Simulation summary

1. one CH4 molecule on free-standing monolayer h-BN with a 13-atom hole (the three rings about one B) whose 9 rim atoms each carry one H: HSE06-D3(BJ) on r2SCAN+rVV10 geometries (remark: r2SCAN+rVV10 missed its lab check on the few such cases measured) adsorption energy (in its physisorption well on the way out, negative if bound) -0.208 eV, adsorption energy (in its physisorption well on the way in, negative if bound) -0.205 eV
2. InGaZnO4 (space group P2/m), vacancy of O, Ga and Zn ordered in rows, charge +1, spin 1/2, on the O site with 3 In and 1 Zn at a mean 2.12 Å, about Cs symmetry, nucleus: In with 5 O at 2.12 to 2.20 Å, with the most spin: r2SCAN on HSE06 geometries (remark: this charge is never the stable one) ¹¹⁵In nuclear quadrupole coupling constant 165 MHz, site spin magnetisation (Voronoi-cell integration) 0.140 electrons
3. manganese-doped germanium (Fd-3m) with a substitutional dopant concentration of 6.8×10²⁰ cm⁻³ (1.56 at.%), periodic array of neutral dopants, at the undoped r2SCAN lattice, no spin-orbit coupling, conduction band edge taken at L: LAK on r2SCAN geometries (remark: not checked against measurements; its carriers are neither clearly free nor bound; the valence band edge is ill-defined) mean energy of the 2nd-lowest spin-minority Mn d-like level in the CB above the VB edge 2.80 eV, E_bottom of the second-lowest minority-spin Mn d level in the CB measured from the VBM 2.67 eV, upper edge of the second-lowest spin-minority Mn d level lying in the CB, above E_VBM 2.93 eV, filling of the second-lowest minority-spin Mn d level in the conduction band 0.0 %, localisation on Mn of the next-to-lowest minority-spin Mn d level in the conduction band 36 %
4. aqueous oxidation of the Si-Si bond of SiH(OH)-SiH2 in the ring SiH(OH)(SiH2)3 (a cluster model of amorphous silicon) by HO2⁻, 3 further explicit waters, etchant at 1 mol/L, multistep oxidation: LC-ωPBE-D3(BJ)/SMD//B3LYP-D4 (remark: this method missed its lab check; the change with temperature is unreliable) log10 of the Eyring rate constant per bond (s⁻¹) at 80 °C and 1 M etchant 5.6
5. C on N's site with added H near the interface of Al2O3 on GaN(0001), 1.5 Å into the GaN from interface 1, the Ga face, (0001), of GaN against Al2O3: r²SCAN (remark: one site in one model; its depth differs with its charge; not checked against measurements) H binding energy at fixed charge state q = +1 (free-atom reference, positive = bound) 4.29 eV, H binding energy at fixed charge state q = 0 (free-atom reference, positive = bound) 3.70 eV, hydrogen binding energy referenced to the isolated atom (Fermi energy at the center of the GaN bandgap, positive if favorable) 2.91 eV, energy cost of removing the bound H as a free atom with EF at the conduction band edge of GaN 1.73 eV
6. Sc-N bond breaking by HF(aq) plus H3O⁺(aq) in ScN modeled as a ScF2(H2O)-NHSc(OH)2(H2O) cluster, 3 further explicit waters, etchant at 1 mol/L, its parts already together, a path on which the metal first binds the new group: LC-ωPBE-D3(BJ)/SMD//B3LYP-D4 (remark: this method missed its lab check; includes the metal's uptake of water; the metal may hold too few waters; forms with a further bridge, which can be much lower, were left out) ΔG(separated reactants → reactant complex) at 25 °C -156.3 kJ mol⁻¹, Gibbs free energy of the first transition state (Sc-F bond formation) relative to the separated reactants at 25 °C -126.8 kJ mol⁻¹, Gibbs free energy of the intermediate (bond intact, new non-water ligand on the metal) relative to the separated reactants at 25 °C -179.5 kJ mol⁻¹, G(TS2) − G(separated reactants) for Sc–N bond breaking with H transfer at 25 °C -125.2 kJ mol⁻¹, Gibbs free energy of the product complex relative to the separated reactants at 25 °C -254.6 kJ mol⁻¹
7. a-Ga2O3, O atom (bonded to 3 Ga; 3.90 Å from the defect) at interstitial H (charge -1; as H on metal; nearest metals Ga at 1.5 Å, Ga at 2.2 Å, Ga at 2.7 Å, Ga at 2.8 Å and Ga at 2.9 Å): LAK on r2SCAN geometries (remark: such values missed their lab check; a learned potential made the glass; usually not the lowest form at this charge) ¹⁷O quadrupolar coupling constant C_Q 3.06 MHz
8. titanium aluminide (TiAl) (space group P4/mmm, No. 123), unsupported Ø 1.27 nm nanowire with [001] axial orientation, made, indices of the four-atom cell, 32 atoms per repeat, as Al16Ti16: RPBE on rescaled r2SCAN geometries g(EF), electronic density of states per atom at the Fermi level 1.06 states/(eV atom)
9. amorphous In-Zn-O with In:Zn = 1:5, O atom (bonded to 1 In and 3 Zn; 2.80 Å from the defect) at an O vacancy (charge +2; the missing O was bonded to 3 In and 1 Zn; nearest metals In at 2.3 Å, In at 2.4 Å, In at 2.7 Å, Zn at 2.8 Å and Zn at 3.2 Å): r²SCAN (remark: not checked against measurements; a learned potential made the glass; without the cell's charged background, about 0.2 eV higher per unit of positive charge; with the core hole its sign may differ) initial-state O 1s core-level binding energy shift relative to the O average in the defect-free film 0.41 eV, initial-state oxygen 1s core-electron binding energy minus that of the same atom without the defect 0.28 eV
10. Ta4N3 (space group I4/mmm), interstitial Li, vacancy-ordered rock-salt structure: PBEsol on r2SCAN geometries (remark: not checked against measurements) solution energy of Li relative to bulk Li 3.70 eV
11. bare (111) surface of cubic bixbyite In2O3, etch step Br2(g) → Br (on 1 O) + Br (on 2 In) (Br2 breaking its Br-Br bond), 1.78 nm² cell: HSE06-D3(BJ)//r2SCAN+rVV10 (remark: not checked against measurements; a barrierless path may exist; a lower path may exist) E_act (adsorbed reactants → TS) 0.19 eV, transition-state energy relative to the separated reactants -0.61 eV, reverse barrier 0.98 eV
12. gallium(III) arsenide (GaAs), carbon-for-arsenic substitution paired with an arsenic-site vacancy, net spin 0 μB at charge +2 and 1 μB at charge +1: HSE (remark: one charge is never the lowest (negative U)) mass-weighted atomic displacement between the relaxed +2 and +1 charge states 5.56 amu^½ Å, maximum displacement of any atom between the q = +2 and q = +1 geometries 0.55 Å